Computed values

W2N (fcc metal with ordered N in half of its octahedral holes)(001) / fcc Ir(111) junction, listed from the bottom up, matched at 5:15 surface cells, strained by up to 2.1%, each crystal's close-packed rows turned from the last one's by 4° by DFT-PBEsol (remark: the same calculation in r2SCAN missed its lab check; an idealized interface; a lower structure may exist) → adhesion energy of iridium on W₂N 4.53 J m⁻²
Σ = 9 (552)_1/(1̄1̄2)_2 asymmetrical tilt boundary about [11̄0] in f.c.c. aluminum by DFT-PBEsol (remark: the same calculation in r2SCAN missed its lab check) → EGB 0.516 J m⁻²
CoAl (Pm-3m), free-standing 1 nm thick (110) film, 5 atomic layers by DFT-PBEsol (remark: this method missed its lab check on elements' work functions) → Φ 4.95 eV
gaseous AlMe2(NMe2), name: (dimethylamido)dimethylaluminium by r2SCAN-D4//ωB97X-D3(BJ) (remark: not checked against measurements) → adiabatic IE 7.51 eV